Calculated properties

Within transition-state theory on PBEsol with r2SCAN+rVV10's prefactor, a single Cu adatom at an A step (with a square microfacet) of Cu(111) (remark: the same calculation in r2SCAN+rVV10 missed its lab check on barriers) is found to have a rate per path of descending the step by a hop (25 °C) of 55 s⁻¹, a rate per path of descending the step by a hop (100 °C) of 7400 s⁻¹, a rate per path of descending the step by a hop (250 °C) of 2e+06 s⁻¹ and a rate per path of descending the step by a hop (400 °C) of 4.4e+07 s⁻¹.

Within transition-state theory on r2SCAN+rVV10, Rh adatom at a close-packed Ir(100) step (remark: this method missed its lab check on barriers) is found to have a rate per path of descending the step by a hop (25 °C) of 4.5e-12 s⁻¹, a rate per path of descending the step by a hop (100 °C) of 2.8e-07 s⁻¹, a rate per path of descending the step by a hop (250 °C) of 0.082 s⁻¹ and a rate per path of descending the step by a hop (400 °C) of 87 s⁻¹.

Ag adatom at a close-packed W(110) step was studied in transition-state theory on r2SCAN+rVV10 (remark: this method missed its lab check on barriers; a lower route may have been missed; the slab's magnetism may be an artefact), where its rate per path of descending the step by a hop (25 °C) equals 160000 s⁻¹, its rate per path of descending the step by a hop (100 °C) equals 3.4e+06 s⁻¹, its rate per path of descending the step by a hop (250 °C) equals 1.1e+08 s⁻¹ and its rate per path of descending the step by a hop (400 °C) equals 7.2e+08 s⁻¹.

Within transition-state theory on PBEsol, a single Rh adatom at an Cu-substituted B-type step of Rh(111), with every second edge atom replaced by Cu (remark: the same calculation in r2SCAN+rVV10 missed its lab check on barriers; the adatom is metastable, as it's lower once it enters or rearranges the surface; the added element's arrangement is assumed) is found to have a rate per path of descending the step by a hop (25 °C) of 8.5e-06 s⁻¹, a rate per path of descending the step by a hop (100 °C) of 0.026 s⁻¹, a rate per path of descending the step by a hop (250 °C) of 240 s⁻¹ and a rate per path of descending the step by a hop (400 °C) of 39000 s⁻¹.

a single Ru adatom at a B step (with a triangular microfacet), with Ti in every third site of its edge, of Ru(0001) was studied in transition-state theory on PBEsol (remark: the same calculation in r2SCAN+rVV10 missed its lab check on barriers; the adatom is metastable, as it's lower once it enters or rearranges the surface; functionals disagree on its spin; the added element's arrangement is assumed), where its rate per path of descending the step by a hop (25 °C) equals 3.4e-07 s⁻¹, its rate per path of descending the step by a hop (100 °C) equals 0.0021 s⁻¹, its rate per path of descending the step by a hop (250 °C) equals 44 s⁻¹ and its rate per path of descending the step by a hop (400 °C) equals 11000 s⁻¹.

Within transition-state theory on RPBE with r2SCAN+rVV10's prefactor, a single Rh adatom at a close-packed step of Mo(110) (remark: the same calculation in r2SCAN+rVV10 missed its lab check on barriers) is found to have a rate per path of descending the step by a hop (25 °C) of 3.7e-05 s⁻¹, a rate per path of descending the step by a hop (100 °C) of 0.084 s⁻¹, a rate per path of descending the step by a hop (250 °C) of 560 s⁻¹ and a rate per path of descending the step by a hop (400 °C) of 74000 s⁻¹.